surface reaction Ni(CH3CH(CH3)NC(CH3)NC(CH3)CH3)(ads) → Ni(ads) + CH3CH(CH3)NC(CH3)NC(CH3)CH3(ads) on Ni2Al3(10-11) (Al termination) / optB88-vdW//rev-vdW-DF2 (remark: this method puts whole depositions too far uphill) / reaction energy (each species adsorbed separately) -0.16 eV
the reaction Rh(CH2CHCH2)(CO)2* → Rh(CO)2* + CH2CHCH2* on Rh(211) precovered with 1.9 CH2CHCH2 per nm², 1.07 nm² cell / harmonic transition-state theory on optB88-vdW//rev-vdW-DF2 (remark: the same calculation in rev-vdW-DF2 missed its lab check on clean surfaces' barriers; the layer rearranges into a higher form than its reference, and a lower one may exist; may be too fast, as any rise to the separated fragments isn't counted) / log10 of the forward rate constant in s⁻¹ (200 °C) 12.1 / log10 of the forward rate constant in s⁻¹ (300 °C) 12.2 / log10 of the forward rate constant in s⁻¹ (400 °C) 12.3 / log10 of the reaction probability per collision from the gas (300 °C, if the layer doesn't block it) 0.0
coherent epitaxial film of Al0.25Ga0.75N on the (0001) surface of GaN, Ga atom (bonded to 3 N at 1.93 to 1.94 Å; 2.0 Å from the defect's centre; 1.0 Å into the GaN from the interface at the Ga face (0001) of GaN) at an N vacancy (charge +1; 1.6 Å into the GaN from the interface at the Ga face (0001) of GaN) in a stack / r2SCAN ΔSCF on HSE06 geometries (remark: atoms' shifts narrowly missed their lab check; one small model of the interface; the alloy is an ordered stand-in) / core-level Ga 2p binding-energy shift (relative to the same atom without the defect) 0.53 eV
gaseous Co(CO)2(NO)(NH3), name: amminedicarbonyl(nitrosyl)cobalt / binary-encounter-Bethe (BEB) theory on Hartree-Fock orbitals with an ωB97M-V threshold (remark: not checked against measurements; its ionization threshold is unsure; Hartree-Fock's electronic state differs from DFT's, so it's rougher; spin-contaminated) / total electron-impact ionization cross section at 8 eV 0.190 Å² / total electron-impact ionization cross section at 10 eV 0.710 Å² / total electron-impact ionization cross section at 12 eV 1.17 Å² / total electron-impact ionization cross section at 15 eV 1.87 Å² / total electron-impact ionization cross section at 20 eV 3.57 Å²